DFT results

(110)-oriented AgIr2Mg3 surface [#123], 11.2 Å thick film by HSE (remark: doubtful) => density of electronic states g(E) within roughly 0.2 eV on either side of the Fermi level 0.267 states/eV per atom
MoSSe3Ti [#187], vanadium atom occupying a titanium lattice site, substitution level 1/6 by r2SCAN+D3(BJ) => density of electronic states g(E) within roughly 0.4 eV on either side of the Fermi level 0.294 states/eV per atom, spin polarisation of the electronic states near the Fermi level 22.79 %, total spin magnetic moment of the cell 1.194 μ_B, maximum atom-resolved spin moment 1.002 μ_B
Fe2LaSi, (11-20) film, thickness ≈ 8 Å, indices referred to the ordered cell, Os substituted for the outermost Fe by PBEsol+DMFT => highest long-lived on-site d-electron moment in the paramagnetic (PM) phase 1.327 μ_B, largest instantaneous d-shell magnetic moment 2.090 μ_B, quasiparticle mass renormalization 2.772
C3Si2W [#156], neutral carbon vacancy (next to 3 Si and 1 W), 24-atom host supercell by GGA-PBEsol => density of electronic states g(E) within roughly 0.4 eV on either side of the Fermi level 0.375 states/eV per atom
Ga2VZr6, (10-10) film, thickness ≈ 13 Å, indices referred to the ordered cell, In substituted for the outermost Ga by GGA-PBEsol => work function Φ 3.91 eV
(010)-oriented SSe2Te2Zn5 surface [#8], 8.2 Å thick film by SOGGA (remark: doubtful: it includes the strain energy of another functional's geometry) => γ_surf 0.35 J/m²
C3LuNY7 [#160] by r2SCAN+SOC (remark: doubtful: it includes the strain energy of another functional's geometry) => E_form -0.68 eV per atom
AlIn2Sc5 [#69], zinc atom occupying an aluminum lattice site, substitution level 1/4 by HSE => density of electronic states g(E) within roughly 0.4 eV on either side of the Fermi level 0.727 states/eV per atom